1. the aqueous cleavage of the Si-H bond of SiH3-H by acid hydrolysis with H3O⁺, 3 further explicit waters, etchant at 1 mol/L, direct path with no adduct: DLPNO-CCSD(T)/CBS//B3LYP-D4 plus ωB97M-V/SMD solvation (remark: this method missed its lab check; the change with temperature is unreliable; probably too high, as the hydronium must stay beside the bond) log10 of the Eyring rate per bond in s⁻¹ (80 °C, 1 mol/L of etchant) -8.9, log10 of the Eyring rate per bond in s⁻¹ (160 °C, 1 mol/L of etchant) -6.3
2. rupture of the Mo–O bond of MoO2(OH)-OMoO2OH (a molecular model of MoO3) on attack by acetic acid in water, microsolvated by 3 extra waters, 1 mol/L etchant, metal binds the entering ligand first: r2SCAN-D4/SMD//B3LYP-D4 (remark: this method missed its lab check; the change with temperature is unreliable; the metal has fewer neighbors than in many solids, so may react far more easily than its film; the metal may hold too few waters; ωB97M-V's barriers on metals are below measured ones; forms with a further bridge, which can be much lower, were left out) log10 of the Eyring rate per bond in s⁻¹ (80 °C, 1 mol/L of etchant) 7.7
3. Si–O bond cleavage in the silicon oxynitride cluster model Si(OH)3-OSi(NH2)3 by HF2⁻ in aqueous solution, associative attack at 1 molar etchant, with 3 more water molecules included explicitly: PBE0-D3(BJ)/SMD//B3LYP-D4 (remark: this method missed its lab check; the change with temperature is unreliable) log10 of the Eyring rate per bond in s⁻¹ (80 °C, 1 mol/L of etchant) 5.3
4. aqueous cleavage of the B-O bond of [BF3-OSiH3]⁻ (a cluster model of borosilicate glass) by water (helped by H3PO4), direct reaction in 1 M etchant without forming an adduct, 3 extra explicit solvent waters: PBE0-D3(BJ)/SMD//B3LYP-D4 (remark: this method missed its lab check; the change with temperature is unreliable) log10 of the Eyring rate per bond in s⁻¹ (80 °C, 1 mol/L of etchant) -7.7, log10 of the Eyring rate per bond in s⁻¹ (160 °C, 1 mol/L of etchant) -5.4
5. cleavage of the Al–As bond by HBr in water for the AlCl2(H2O)-AsH2 cluster model of AlAs, extra explicit H2O: 3, etchant: 1 mol/L, preassociated, pathway: direct, no adduct: PBE0-D3(BJ)/SMD//B3LYP-D4 (remark: this method missed its lab check; the change with temperature is unreliable; another path, with a much lower barrier, may be taken instead; the metal has fewer neighbors than in many solids, so may react far more easily than its film; the metal may hold too few waters; ωB97M-V's barriers on metals are below measured ones) log10 of the Eyring rate per bond in s⁻¹ (80 °C, 1 mol/L of preassociated etchant) 6.4
6. SiH2-Si + HF reaction in water (Si–Si cleavage, (100)-like edge of the H-capped Si10 cage), associative attack at 1 molar etchant, with 3 more water molecules included explicitly: PBE0-D3(BJ)/SMD//B3LYP-D4 (remark: this method missed its lab check; the change with temperature is unreliable; rough, as its top isn't a saddle) log10 of the Eyring rate per bond in s⁻¹ (80 °C, 1 mol/L of etchant) -2.9
7. aqueous cleavage of the Si-C bond of SiF3-CH2Cl (a cluster model of a low-k film, as made or after a plasma) by HF2⁻, associative attack at 1 molar etchant, with 3 more water molecules included explicitly: r2SCAN-D4/SMD//B3LYP-D4 (remark: this method missed its lab check; the change with temperature is unreliable) log10 of the Eyring rate per bond in s⁻¹ (80 °C, 1 mol/L of etchant) 1.6
8. cleavage of the W–O bond by H3PO4 in water for the WO2(OH)-OWO2OH cluster model of WO3, microsolvated by 4 extra waters, 1 mol/L etchant, metal binds the entering ligand first: LC-ωPBE-D3(BJ)/SMD//B3LYP-D4 (remark: this method missed its lab check; the change with temperature is unreliable; B3LYP-D4 and ωB97M-V disagree, so the saddle may be misplaced; the metal has fewer neighbors than in many solids, so may react far more easily than its film; the metal may hold too few waters; ωB97M-V's barriers on metals are below measured ones; forms with a further bridge, which can be much lower, were left out) log10 of the Eyring rate per bond in s⁻¹ (80 °C, 1 mol/L of etchant) 6.1, log10 of the Eyring rate per bond in s⁻¹ (160 °C, 1 mol/L of etchant) 7.1
9. the aqueous cleavage of the Sc-O bond of Sc(OH)2(H2O)-OSc(OH)2(H2O) (a cluster model of Sc2O3) by H2O2 (keeping its O-O bond), 3 further explicit waters, etchant at 1 mol/L, a path on which the metal first binds the new group: LC-ωPBE-D3(BJ)/SMD//B3LYP-D4 (remark: this method missed its lab check; the change with temperature is unreliable; the metal has fewer neighbors than in many solids, so may react far more easily than its film; the metal may hold too few waters; ωB97M-V's barriers on metals are below measured ones; forms with a further bridge, which can be much lower, were left out) log10 of the Eyring rate per bond in s⁻¹ (80 °C, 1 mol/L of etchant) 5.6
10. the aqueous cleavage of the Si-C bond of SiF3-CH3 (a cluster model of a low-k organosilicate) by F⁻, 6 further explicit waters, etchant at 1 mol/L, associative path: PBE0-D3(BJ)/SMD//B3LYP-D4 (remark: this method missed its lab check; the change with temperature is unreliable) log10 of the Eyring rate per bond in s⁻¹ (80 °C, 1 mol/L of etchant) -6.0
11. Si-O bond-breaking step in wet etching of low-k SiCOH (modeled by the Si(CH3)F2-OSiH3 cluster) by H3PO4 in water, associative attack at 1 molar etchant, with 3 more water molecules included explicitly: ωB97M-V/C-PCM//B3LYP-D4 (remark: this method missed its lab check; the change with temperature is unreliable) log10 of the Eyring rate per bond in s⁻¹ (80 °C, 1 mol/L of etchant) 0.5, log10 of the Eyring rate per bond in s⁻¹ (160 °C, 1 mol/L of etchant) 0.7
12. the aqueous oxidation of the Si-Si bond of SiF3-SiH(SiH3)2 (a cluster model of silicon) by peracetic acid, 3 further explicit waters, etchant at 1 mol/L, multistep oxidation: r2SCAN-D4/SMD//B3LYP-D4 (remark: this method missed its lab check; the change with temperature is unreliable) log10 of the Eyring rate per bond in s⁻¹ (80 °C, 1 mol/L of etchant) 7.8
13. aqueous-phase hydrolysis of the Al-Sb linkage by H3O⁺ in the AlCl2(H2O)-SbH2 cluster representing AlSb, hydrolysis reaction, 3 additional explicit waters, etchant concentration 1 mol/L: LC-ωPBE-D3(BJ)/SMD//B3LYP-D4 (remark: this method missed its lab check; the change with temperature is unreliable; the metal has fewer neighbors than in many solids, so may react far more easily than its film; the metal may hold too few waters; ωB97M-V's barriers on metals are below measured ones) log10 of the Eyring rate per bond in s⁻¹ (80 °C, 1 mol/L of etchant) 5.9, log10 of the Eyring rate per bond in s⁻¹ (160 °C, 1 mol/L of etchant) 5.4
14. the aqueous cleavage of the Si-N bond of SiF3-NHSiF3 (a cluster model of silicon nitride) by OH⁻, 3 further explicit waters, etchant at 1 mol/L, associative path: ωB97M-V/C-PCM//B3LYP-D4 (remark: this method missed its lab check; the change with temperature is unreliable; ωB97M-V's Si-N barriers are far below those from measured etch rates) log10 of the Eyring rate per bond in s⁻¹ (80 °C, 1 mol/L of etchant) 0.0
15. OH⁻-induced rupture of the Si–H bond of SiH(OH)2-H in aqueous media, associative attack at 1 molar etchant, with 3 more water molecules included explicitly: PBE0-D3(BJ)/SMD//B3LYP-D4 (remark: this method missed its lab check; the change with temperature is unreliable) log10 of the Eyring rate per bond in s⁻¹ (80 °C, 1 mol/L of etchant) 5.1
16. hydrolysis of the Ta–O bond in the Ta2O5 cluster model TaO(OH)2-OTaO(OH)2 by H2O in aqueous solution, no further explicit waters, etchant at 1 mol/L, hydrolysis: PBE0-D3(BJ)/SMD//B3LYP-D4 (remark: this method missed its lab check; the change with temperature is unreliable; the metal has fewer neighbors than in many solids, so may react far more easily than its film; the metal may hold too few waters; ωB97M-V's barriers on metals are below measured ones; forms with a further bridge, which can be much lower, were left out) log10 of the Eyring rate per bond in s⁻¹ (80 °C, in pure water) 6.2, log10 of the Eyring rate per bond in s⁻¹ (160 °C, in pure water) 7.1
17. Si-Si bond cleavage in SiH2(SiH3)-SiH3 (a cluster model of silicon) by HF2⁻ in aqueous solution, associative attack at 1 molar etchant, with 2 more water molecules included explicitly: r2SCAN-D4/SMD//B3LYP-D4 (remark: this method missed its lab check; the change with temperature is unreliable) log10 of the Eyring rate per bond in s⁻¹ (80 °C, 1 mol/L of etchant) -2.9
18. oxidative attack of Br2 on the Al–Sb bond of the AlCl2(H2O)–SbH2 cluster model of AlSb in water, 3 extra explicit waters, c(etchant) = 1 mol/L, oxidation in one step: ωB97M-V/C-PCM//B3LYP-D4 (remark: this method missed its lab check; the change with temperature is unreliable; rough, as its top isn't a saddle; the metal has fewer neighbors than in many solids, so may react far more easily than its film; the metal may hold too few waters; ωB97M-V's barriers on metals are below measured ones) log10 of the Eyring rate per bond in s⁻¹ (80 °C, 1 mol/L of etchant) 11.9
19. the aqueous cleavage of the B-O bond of [BF3-OSiH3]⁻ (a cluster model of borosilicate glass) by OH⁻, 3 further explicit waters, etchant at 1 mol/L, direct path with no adduct: r2SCAN-D4/SMD//B3LYP-D4 (remark: this method missed its lab check; the change with temperature is unreliable; continuum solvation is poor at so high a charge) log10 of the Eyring rate per bond in s⁻¹ (80 °C, 1 mol/L of etchant) -15.1
20. oxidative attack of H2O2 on the Ge–Si bond of the GeHF2–SiH3 cluster model of SiGe in water, microsolvated by 3 additional H2O, c(etchant) = 1 mol/L, oxidation in multiple steps: LC-ωPBE-D3(BJ)/SMD//B3LYP-D4 (remark: this method missed its lab check; the change with temperature is unreliable; ωB97M-V's barriers for Ge and SiGe are far above those from measured etch rates) log10 of the Eyring rate per bond in s⁻¹ (80 °C, 1 mol/L of etchant) -4.8
21. aqueous cleavage of the Ge-Ge bond of GeH-Ge at a corner of a ten-atom cage cut from germanium and capped with H, as on a (111) face (a cluster model of germanium) by HF, microsolvated by 3 additional H2O, c(etchant) = 1 mol/L, dissociative path: ωB97M-V/C-PCM//B3LYP-D4 (remark: this method missed its lab check; the change with temperature is unreliable; ωB97M-V's barriers for Ge and SiGe are far above those from measured etch rates) log10 of the Eyring rate per bond in s⁻¹ (80 °C, 1 mol/L of etchant) -21.8
22. aqueous-phase hydrolysis of the Sc-N linkage by H3O⁺ in the Sc(OH)F(H2O)-NHSc(OH)2(H2O) cluster representing ScN, hydrolysis reaction, 3 additional explicit waters, etchant concentration 1 mol/L: r2SCAN-D4/SMD//B3LYP-D4 (remark: this method missed its lab check; the change with temperature is unreliable; the metal has fewer neighbors than in many solids, so may react far more easily than its film; the metal may hold too few waters; ωB97M-V's barriers on metals are below measured ones; forms with a further bridge, which can be much lower, were left out) log10 of the Eyring rate per bond in s⁻¹ (80 °C, 1 mol/L of etchant) 5.3, log10 of the Eyring rate per bond in s⁻¹ (160 °C, 1 mol/L of etchant) 6.6
23. Si-Si scission by HF(aq) (Si model cluster: Si(OH)3-SiF3), associative attack at 1 molar etchant, with 3 more water molecules included explicitly: r2SCAN-D4/SMD//B3LYP-D4 (remark: this method missed its lab check; the change with temperature is unreliable) log10 of the Eyring rate per bond in s⁻¹ (80 °C, 1 mol/L of etchant) 4.9
24. Si-O hydrolysis at SiF2-O in ring SiF2O(SiH2O) (model cluster of strained SiO2), H3PO4-assisted, aqueous, associative attack at 1 molar etchant, with 3 more water molecules included explicitly: LC-ωPBE-D3(BJ)/SMD//B3LYP-D4 (remark: this method missed its lab check; the change with temperature is unreliable; rough, as its top isn't a saddle) log10 of the Eyring rate per bond in s⁻¹ (80 °C, 1 mol/L of etchant) 7.2, log10 of the Eyring rate per bond in s⁻¹ (160 °C, 1 mol/L of etchant) 6.7